Calculated properties

At the DFT (PBEsol) level, a 2D sheet of O1 Sn1 shows an electron affinity of 3.01 eV. According to DFT (PBE), a 2D sheet of Br1 N1 Sn2 (uniaxially strained in-plane by -0.8%, normal to a shortest lattice vector) has an electron affinity of 4.74 eV. According to r2SCAN meta-GGA, a 2D sheet of S3 Sb2 has an electron affinity of 4.03 eV. At the DFT (PBE) level, a 2D sheet of ordered MoS1.5Te0.5 (in-plane ε_xx = ε_yy = +3%) shows an electron affinity of 4.39 eV. At the DFT-LDA level, a 2D sheet of As3 Bi2 Br3 Ga2 (lattice parameters set to Bi2In2As3Br3 values) (remark: doubtful) shows an electron affinity of 5.16 eV. At the HSE06 hybrid DFT level, a sheet of WSe2 (+1% biaxial strain in its plane) shows an electron affinity of 3.47 eV. At the HSEsol level, a sheet of NaSbSeTe shows an electron affinity of 4.36 eV. At the HSE06+D3(BJ) level, a 2D sheet of Cd1 Cl6 Ge1 shows an electron affinity of 4.85 eV. According to DFT (PBE), a 2D sheet of ordered In0.5Ga0.5Se (in-plane ε_xx = ε_yy = +1.2%) (remark: doubtful) has an electron affinity of 4.70 eV. At the DFT (PBE) level, a 2D sheet of Sb2 Se2 Sn1 Te2 (uniaxially strained by +3.2% along a shortest lattice vector) (remark: doubtful) shows an electron affinity of 4.60 eV. At the DFT (PBEsol) level, a sheet of GeS (on the lattice of GeSe) shows an electron affinity of 3.61 eV. At the DFT-LDA level, a 2D sheet of Cd1 Se1 shows an electron affinity of 4.92 eV. According to DFT (PBE), a 2D sheet of S2 W1 (in-plane ε_xx = ε_yy = +1%) has an electron affinity of 4.09 eV. According to DFT (PBE), a sheet of Hf2ZrS2Se4 (-2% biaxial strain in its plane) has an electron affinity of 5.14 eV. According to revPBE, a 2D sheet of Mo1 S2 (lattice parameters set to MoSe2 values) has an electron affinity of 5.03 eV. At the HSE06@PBE level, a sheet of Sn2GeSe6 shows an electron affinity of 5.19 eV.